When CdMgSeTe in Pmn21 (on the lattice of HgMgSeTe) is calculated with LMBJ, the hole effective mass m_h* harmonically averaged over directions is 0.593 m_e.
When intermetallic CrNi2Ga in No. 123 is calculated with LDA (remark: without LO-TO splitting), the maximum zone-center phonon frequency (no LO-TO splitting) is 294 cm^-1.
We ran r²SCAN on AgNi6Au in P4/mmm and found that its magnetic moment is 0.5 μB/atom.
We ran PBEsol on Rb3Cl2Br in No. 164 (remark: doubtful) and found that its hole effective mass m_h* harmonically averaged over directions is 2.354 m_e.